Simulation summary

| compound | space group | theory | calculated widest gap near the Fermi level [eV] | calculated gap between filled and empty levels [eV] |
|---|---|---|---|---|
| ZrSiC2 | P63mc | PBEsol | 0.637 | 0.637 |